First-principles data

* aluminum at the coincidence-lattice interface of rhodium (111) with the oxygen-terminated (0001) face of α-quartz SiO$_2$, solute coverage 1 atom per 0.81 nm², 13:4 coincidence cell, 13.9° rotation, SiO$_2$ strained -1.5% and -1.5%: DFT-r2SCAN (remark: not checked against measurements; an idealized interface, with no sites tried inside the SiO2; may depend strongly on the coverage; the host has moments that may be an artifact; the fracture surfaces are metastable; the bare oxygen-rich face may have a lower form) free-surface segregation energy in rhodium, solute on the Rh fracture surface, referenced to a bulk substitutional site (negative if bound) -0.42 eV